Calculated properties

r²SCAN+rVV10 predicts that amorphous Si0.618B0.326C0.056:H (11 at.% H, 2.268 g/cm3) (remark: a learned potential made the glass; this method failed its lab check; its conductivities tend to be low) has a thermal conductivity at 100 K from Allen-Feldman theory of 0.395 W/(m·K), a thermal conductivity at 150 K from Allen-Feldman theory of 0.534 W/(m·K), a thermal conductivity at 200 K from Allen-Feldman theory of 0.617 W/(m·K), a thermal conductivity at 250 K from Allen-Feldman theory of 0.668 W/(m·K), a thermal conductivity at 400 K from Allen-Feldman theory of 0.737 W/(m·K) and a thermal conductivity at 500 K from Allen-Feldman theory of 0.756 W/(m·K).

r²SCAN+rVV10 gives amorphous Bi13.9Al7.5W3.6Te10.7O64.3 (remark: a learned potential made the glass; this method failed its lab check; its conductivities tend to be low) a thermal conductivity at 100 K from Allen-Feldman theory of 0.269 W/(m·K), a thermal conductivity at 150 K from Allen-Feldman theory of 0.348 W/(m·K), a thermal conductivity at 200 K from Allen-Feldman theory of 0.402 W/(m·K), a thermal conductivity at 250 K from Allen-Feldman theory of 0.442 W/(m·K), a thermal conductivity at 400 K from Allen-Feldman theory of 0.506 W/(m·K) and a thermal conductivity at 500 K from Allen-Feldman theory of 0.526 W/(m·K).

r²SCAN+rVV10 gives amorphous Si20Mg7.3P7.3O65.5 (remark: a learned potential made the glass; this method failed its lab check; its conductivities tend to be low) a thermal conductivity at 600 K from Allen-Feldman theory of 1.02 W/(m·K).

r²SCAN+rVV10 predicts that amorphous Si22.8Mg15.8O61.4 (remark: a learned potential made the glass; this method failed its lab check; its conductivities tend to be low) has a thermal conductivity at 100 K from Allen-Feldman theory of 0.483 W/(m·K), a thermal conductivity at 150 K from Allen-Feldman theory of 0.697 W/(m·K), a thermal conductivity at 200 K from Allen-Feldman theory of 0.844 W/(m·K), a thermal conductivity at 250 K from Allen-Feldman theory of 0.946 W/(m·K), a thermal conductivity at 400 K from Allen-Feldman theory of 1.12 W/(m·K) and a thermal conductivity at 500 K from Allen-Feldman theory of 1.18 W/(m·K).

r²SCAN+rVV10 gives amorphous La2O3 (remark: a learned potential made the glass; this method failed its lab check; its conductivities tend to be low) a thermal conductivity at 600 K from Allen-Feldman theory of 0.792 W/(m·K).

r²SCAN+rVV10 gives amorphous Si18.6Al13.8Mg4.8O62.8 (remark: a learned potential made the glass; this method failed its lab check; its conductivities tend to be low) a thermal conductivity at 600 K from Allen-Feldman theory of 1.25 W/(m·K).

r²SCAN+rVV10 gives amorphous Hf23.1Si7.1La3.7O66 (remark: a learned potential made the glass; this method failed its lab check; its conductivities tend to be low) a thermal conductivity at 600 K from Allen-Feldman theory of 0.851 W/(m·K).

r²SCAN+rVV10 predicts that amorphous Al40.1Si2.6O41.3N16 (remark: a learned potential made the glass; this method failed its lab check; its conductivities tend to be low) has a thermal conductivity at 600 K from Allen-Feldman theory of 1.85 W/(m·K).

r²SCAN+rVV10 gives amorphous Sb18Ge15Se67 (remark: a learned potential made the glass; this method failed its lab check; its conductivities tend to be low) a thermal conductivity at 100 K from Allen-Feldman theory of 0.129 W/(m·K), a thermal conductivity at 150 K from Allen-Feldman theory of 0.137 W/(m·K), a thermal conductivity at 200 K from Allen-Feldman theory of 0.140 W/(m·K), a thermal conductivity at 250 K from Allen-Feldman theory of 0.142 W/(m·K), a thermal conductivity at 400 K from Allen-Feldman theory of 0.144 W/(m·K) and a thermal conductivity at 500 K from Allen-Feldman theory of 0.144 W/(m·K).

r²SCAN+rVV10 predicts that amorphous In32Zn30Zr23Hf15 oxide (remark: a learned potential made the glass; this method failed its lab check; its conductivities tend to be low) has a thermal conductivity at 600 K from Allen-Feldman theory of 0.971 W/(m·K).

r²SCAN+rVV10 gives Zr$_{0.54}$Y$_{0.46}$O$_{1.64}$N$_{0.086}$ glass (remark: a learned potential made the glass; this method failed its lab check; its conductivities tend to be low) a thermal conductivity at 100 K from Allen-Feldman theory of 0.489 W/(m·K), a thermal conductivity at 150 K from Allen-Feldman theory of 0.679 W/(m·K), a thermal conductivity at 200 K from Allen-Feldman theory of 0.807 W/(m·K), a thermal conductivity at 250 K from Allen-Feldman theory of 0.894 W/(m·K), a thermal conductivity at 400 K from Allen-Feldman theory of 1.02 W/(m·K) and a thermal conductivity at 500 K from Allen-Feldman theory of 1.06 W/(m·K).

r²SCAN+rVV10 gives amorphous Zr31Ti28Al26Hf15 oxide (remark: a learned potential made the glass; this method failed its lab check; its conductivities tend to be low) a thermal conductivity at 100 K from Allen-Feldman theory of 0.444 W/(m·K), a thermal conductivity at 150 K from Allen-Feldman theory of 0.660 W/(m·K), a thermal conductivity at 200 K from Allen-Feldman theory of 0.824 W/(m·K), a thermal conductivity at 250 K from Allen-Feldman theory of 0.944 W/(m·K), a thermal conductivity at 400 K from Allen-Feldman theory of 1.14 W/(m·K) and a thermal conductivity at 500 K from Allen-Feldman theory of 1.20 W/(m·K).

r²SCAN+rVV10 predicts that amorphous Si0.722N0.278:H (10 at.% H, 2.596 g/cm3) (remark: a learned potential made the glass; this method failed its lab check; its conductivities tend to be low) has a thermal conductivity at 600 K from Allen-Feldman theory of 0.911 W/(m·K).

r²SCAN+rVV10 predicts that amorphous Sn73Ga17In10 oxide (remark: a learned potential made the glass; this method failed its lab check; its conductivities tend to be low) has a thermal conductivity at 100 K from Allen-Feldman theory of 0.420 W/(m·K), a thermal conductivity at 150 K from Allen-Feldman theory of 0.562 W/(m·K), a thermal conductivity at 200 K from Allen-Feldman theory of 0.663 W/(m·K), a thermal conductivity at 250 K from Allen-Feldman theory of 0.735 W/(m·K), a thermal conductivity at 400 K from Allen-Feldman theory of 0.849 W/(m·K) and a thermal conductivity at 500 K from Allen-Feldman theory of 0.883 W/(m·K).

r²SCAN+rVV10 predicts that amorphous Si22.5O55.8Na21.7 (remark: a learned potential made the glass; this method failed its lab check; its conductivities tend to be low) has a thermal conductivity at 600 K from Allen-Feldman theory of 0.825 W/(m·K).

r²SCAN+rVV10 predicts that amorphous Zn22.7Ga21.8O55.5 (remark: a learned potential made the glass; this method failed its lab check; its conductivities tend to be low) has a thermal conductivity at 600 K from Allen-Feldman theory of 0.894 W/(m·K).